First-principles data

Within DFT (r2SCAN), the SrIrO3(0 1 1) surface (Cmcm, no. 63) is found to have a surface energy σ of 1.23 J m⁻².
Ag3Zn3In (I4mm, no. 107) was studied in DFT (r2SCAN), where its Fermi velocity (RMS average) equals 12.69 10⁵ m/s.
ScGa2 (Cmcm) was studied in BEEF-vdW, where its magnetic moment equals 0.00 Bohr magnetons per atom.
Within r²SCAN+rVV10, NaVW2S6 (P6_3/mcm, no. 193) (temperature: 300) is found to have a κ_L along c at 300 K (r2SCAN-BTE) of 0.80 W m⁻¹ K⁻¹.
Experimentally, V2O5 (orthorhombic, Pmmn) has a formation enthalpy of -1551 kJ/mol (298 K). Within r²SCAN+rVV10, vanadium pentoxide (C2/m, no. 12) is found to have a ΔH_f of -2.46 eV atom⁻¹.
Ca6BiS2ClF10 (I4mm, no. 107) was studied in HSE06 with spin-orbit coupling, where its bandgap calculated using HSE06 with SOC equals 0.59 eV, its spin splitting at the top of the valence band with the HSE06 hybrid functional equals 109 meV, its coefficient of the k-linear term in the valence-band-edge spin splitting calculated with HSE06 equals 2.91 eV Å, its proportion of Rashba-type spin texture at the VB edge calculated with HSE06 equals 91 %, its uniaxial share of the spin texture around the valence band maximum, calculated with HSE06 equals 79 % and its HSE06-calculated overall uniaxial share of spin polarisation at the valence band edge equals 50 %.
LuPb3 (Pm-3m, no. 221) was studied in DFT (r2SCAN), where its ΔH_f equals -0.22 eV atom⁻¹.
Sr14Ge11N6 (Pmmn, no. 59) was studied in r²SCAN+rVV10, where its mean atomic volume equals 24.1 Å3/atom.
Within DFT (PBEsol), MgZn2As2 (P-3m1, no. 164) (temperature: 300) is found to have a PBEsol phonon thermal conductivity in the c direction at 300 K from the Boltzmann transport equation of 2.02 W m⁻¹ K⁻¹.
Y2Zn15Ga2 (R-3m, no. 166) was studied in DFT (r2SCAN), where its mean atomic volume equals 15.7 Å3/atom.
Within DFT (r2SCAN), SrAg6Al4Ge2O12 (Cm, no. 8) is found to have a mass per unit volume of 6.31 g/cm³, an E_compound − E_competing phases of 30 meV/atom, a cohesive energy of 5.07 eV atom⁻¹ and an electronic DOS g(E_F) of 0.03 per eV per atom.
Within r²SCAN's bands fitted to HSE06's (with spin-orbit coupling), YScTe2Se2 (P2_1/c, no. 14) (temperature: 600, bands: hse06, carriers: electrons, doping: 19) is found to have an energy gap E_g of the band structure used, at the HSE06+SOC level of 0.86 eV.
MgW3O8 (P-1) was studied in hybrid DFT (HSE06), where its calculated E_g equals 0.00 eV.
K4Tl4Al6Si6O24ClF (P23, no. 195) was studied in DFT (r2SCAN), where its mean atomic volume equals 17.3 Å3/atom.
CAsOF7 (P2_1/c, no. 14) was studied in rev-vdW-DF2, where its mean atomic volume equals 14.1 Å3/atom.
Within DFT (r2SCAN), La3Ge4Si2N11 (P4bm) is found to have a magnetic moment of 0.00 Bohr magnetons per atom.